Simulation summary

Calculations on ScBr₂Cl (C2/m, No. 12) with r2SCAN+rVV10 yield a r2SCAN-BTE κl ∥ a at 300 K of 2.85 W/m-K, a κL along b at 300 K (r2SCAN, phonon BTE) of 2.26 W/m-K, a c-axis lattice thermal conductivity at 300 K from the Boltzmann transport equation with r2SCAN of 0.91 W/m-K, a r2SCAN BTE mean free path Λ50 at 50% thermal conductivity accumulation at 300 K of 17.4 nm, a r2SCAN-BTE orientationally averaged lattice thermal conductivity at 300 K in the isotopically pure limit of 1.94 W/m-K and a four-phonon scattering fraction for heat-carrying modes at 300 K from the Boltzmann transport equation with r2SCAN of 14.0 %.

With Boltzmann equation in r2SCAN, we obtain for cubic diamond (C) a coherence fraction κC/(κP + κC) at 300 K from r2SCAN BTE calculations of 0.00 %, a highest-to-lowest directional ratio of lattice thermal conductivity κl at 300 K obtained by solving the BTE with r2SCAN force constants of 1.00, a worst-direction phonon thermal conductivity kph at 300 K (Boltzmann transport, r2SCAN) of 2320.69 W/m-K, a r2SCAN average phonon linewidth-to-frequency ratio at 300 K of 0.0 % and a r2SCAN direction-averaged lattice thermal conductivity κL at 300 K of 2320.69 W/m-K. Experimentally, C (Fd-3m) has a thermal conductivity of 2000 W/(m K) (diamond, 293 K).

With DD-r2SCANH with spin-orbit coupling, we obtain for NaAg₃O₂ (Ibam, No. 72) a lowest direct band-to-band transition energy minus band gap in DD-r2SCANH of 0.00 eV.

With r2SCAN+U, we obtain for scheelite CaWO₄ a ΔEf of -2.81 eV/atom. In experiments on it, the formation enthalpy is -1645.2 kJ/mol (single crystal, 298 K).

With HSE06 hybrid DFT, we obtain for ilmenite-type MnGeO₃ (R3̄, No. 148) a calculated band gap of 3.50 eV.

Calculations on AgHg₂BSe₄ (I4̄, No. 82) with r2SCANh yield a calculated direct gap Eg^dir of 0.62 eV, a crystal density of 7.23 g cm⁻³ and an energy relative to competing phases of 41 meV atom⁻¹.

Calculations on MgBeSe2 (I-42d) with Boltzmann equation in the hybrid HSE06 yield a HSE06 BTE fraction of phonon thermal conductivity arising from intermode tunneling at 300 K of 1.00 %, a κL,max/κL,min at 300 K (HSE06, BTE) of 1.16, a smallest eigenvalue of κ_lat (HSE06, phonon BTE, T = 300 K) of 17.30 W/m-K, an average phonon linewidth-to-frequency ratio at 300 K from the Boltzmann transport equation with HSE06 of 0.60 % and a κl,avg (HSE06, T = 300 K) of 19.1 W/m-K.

Calculations on Pm₂Se₅ (Cmcm, No. 63) with r2SCAN+rVV10 yield a volume per atom of 24.1 A^3/atom.

Calculations on Sr₅Ni₂Bi (I4/mcm, No. 140) with r2SCAN meta-GGA yield a bulk elastic modulus of 28 GPa.

Calculations on LiPaPd6 (Fm-3m) with r2SCAN meta-GGA yield a calculated band gap of 0.00 eV.

Calculations on Cu₂InAlTe₄ (I4̄, No. 82) with HSE06 hybrid DFT yield a magnetization M of 0.00 μB per atom.

With AMSET without the carriers' screening of phonons (r2SCAN's bands fitted to HSE06's, with spin-orbit coupling), we obtain for InGa3Se4 (P63mc) an AMSET-calculated electron mobility μe at 900 K of 79 cm²/Vs, a peak n-type thermoelectric power factor S²σ at 900 K from AMSET of 13.7 μW/(cm K²), a Seebeck coefficient calculated with AMSET at 900 K and an electron concentration of 10¹⁹ cm⁻³ of -253 μV/K, a zT_max (n-type, 900 K, assumed κ_lat) of 0.47, an AMSET-calculated n-type mobility at 900 K along the axis with the second-highest mobility of 91 cm²/Vs and a polar optical phonon scattering rate of electrons in the pure crystal at 900 K of 89.1 per ps.

Calculations on SrSn₃Se₄ (Pm, No. 6) with strained cells' levels (r2SCAN, without spin-orbit coupling) yield a hole deformation potential of 2.6 eV.

With r2SCAN meta-GGA, we obtain for CaSiO₃ (P2₁/c, No. 14) a ΔEf of -3.25 eV/atom. Experimentally, CaSiO3 (wollastonite, P-1) has a formation enthalpy of -1631.5 kJ/mol (298 K, assessed for consistency with phase equilibria).

Calculations on Rb₂CuTaTe₄ (Fddd, No. 70) with r2SCAN+rVV10 yield a crystal density of 5.31 g cm⁻³, an energy relative to competing phases of 2 meV atom⁻¹ and an atomization energy per atom of 3.77 eV/atom.

With an independent-particle absorption spectrum (r2SCAN, shifted to HSE06's gap), we obtain for anticotunnite Na₂S an Abbe number of 13.8, an optical absorption edge taken at α = 1 μm⁻¹ of 3.22 eV, a zero-frequency birefringence at the independent-particle level of 0.009, a spread of the absorption onset energy E_onset between polarisations of 0.23 eV, a static refractive index in the independent-particle approximation of 1.90 and an ion-clamped dielectric constant within the independent-particle approximation (IPA) of 3.63.

Calculations on BaAu₂Se₂ (I4₁/amd, No. 141) with HSE06 hybrid DFT yield a highest Γ-point phonon frequency without LO–TO splitting (HSE06) of 239 cm^-1, a HSE06-calculated scattering efficiency S of the strongest Raman band above 50 cm⁻¹ of 464.3 10⁻⁹ per cm and steradian, a total Raman dS/dΩ (HSE06, non-LO modes with ω > 50 cm⁻¹) of 739.9 10⁻⁹ per cm and steradian, a fraction of the total integrated Raman intensity in the strongest peak (HSE06) of 63 % and a frequency of the highest-intensity Raman-active mode at the HSE06 level of 207 cm^-1.

With Boltzmann equation in r2SCAN, with Al's mass set to 69.7, we obtain for ordered Sc₀.₂₅Al₀.₇₅N (Cm, No. 8) (temperature: 300, mass of: Al, mass: 69.7) a wave-like tunneling fraction of the lattice thermal conductivity at 300 K from the Boltzmann transport equation in r2SCAN with the mass of one element altered of 0.00 %, a 4-phonon to total scattering rate ratio τ_4ph⁻¹/τ_tot⁻¹ for heat-carrying modes with one element's mass rescaled (phonon BTE, r2SCAN, 300 K) of 2.0 %, a phonon mean free path at 50% cumulative lattice thermal conductivity at 300 K (BTE, r2SCAN, one element's mass changed) of 139.4 nm, a κL along a at 300 K (BTE, r2SCAN, one element's mass modified) of 68.45 W/m-K, a b-direction κph at 300 K from the Peierls–Boltzmann equation at the r²SCAN level, with one element assigned a different atomic mass of 90.71 W/m-K and a κph ∥ c (300 K, phonon BTE, DFT-r2SCAN, modified mass for one element) of 61.37 W/m-K.

Calculations on BaPd₅Ge₃ (Cmcm, No. 63) with r2SCAN meta-GGA yield a bulk elastic modulus of 112 GPa.

Calculations on CuPt-ordered GaAlAs2 (R3m) with r2SCAN meta-GGA yield a calculated Kane energy EP of the lowest direct interband transition of 12.07 eV.

With r2SCAN+rVV10, we obtain for wurtz-kesterite Li₂ZnSnSe₄ a bulk elastic modulus of 37 GPa.

With r2SCAN meta-GGA, we obtain for LaAl5 (P6/mmm) a crystal density of 3.79 g cm⁻³, an energy relative to competing phases of 36 meV atom⁻¹, an atomization energy per atom of 3.93 eV/atom and a density of states at the Fermi level of 0.49 per eV per atom.

With r2SCAN meta-GGA, we obtain for Ni₅Zn₂Ge (I4/mmm, No. 139) a modulus of rigidity of 72 GPa and an elastic modulus of 192 GPa.

With r2SCAN meta-GGA, we obtain for CuMnGaS3 (Cm) a bulk elastic modulus of 75 GPa.